Q: What does r2SCAN give for TiNi4Be8 (I4/mmm, tetragonal)?
A: The compression modulus is 165 GPa.

Q: What does r2SCAN give for ZrSn3O8 (P2/m, monoclinic)?
A: The compression modulus is 208 GPa.

Task: estimate the r²SCAN+rVV10 result for Tl2CdO2 (P-3m1, trigonal).
Answer: compression modulus 45 GPa

Q: What does r2SCAN give for Cs8AuTl3In8 (R-3c, rhombohedral)?
A: The compression modulus is 11 GPa.

Q: What does r²SCAN+U give for Co2Al2GeO8 (C2/m, monoclinic)?
A: The compression modulus is 198 GPa.

Task: estimate the r2SCAN result for RaAg2GeO4 (I222, orthorhombic).
Answer: compression modulus 78 GPa

Q: What does r²SCAN+rVV10 give for LaOI (lanthanum oxyiodide) (P4/nmm, tetragonal)?
A: The compression modulus is 32 GPa.

Task: estimate the r²SCAN+rVV10 result for NaSbSe2 (Fd-3m, cubic).
Answer: compression modulus 44 GPa

Q: What does r2SCAN give for LiZrNiIn (F-43m, cubic)?
A: The compression modulus is 112 GPa.

Task: estimate the r²SCAN+U result for Tm9Cr3Sb4O28 (P2, monoclinic).
Answer: compression modulus 186 GPa

Task: estimate the r2SCAN result for MoRu3Os4 (P-6m2, hexagonal).
Answer: compression modulus 373 GPa

Task: estimate the r2SCAN result for BeB2C2 (Pmmn, orthorhombic).
Answer: compression modulus 202 GPa

Task: estimate the r2SCAN result for CsNaSnF6 (Pbcn, orthorhombic).
Answer: compression modulus 27 GPa

Task: estimate the PBEsol result for NaCaGa4P4 (P-3m1, trigonal).
Answer: compression modulus 58 GPa

Q: What does r2SCAN give for delta-lithium aluminum oxide?
A: The compression modulus is 171 GPa.

Q: What does PBEsol give for Ni2ZnIn (Fm-3m)?
A: The compression modulus is 153 GPa.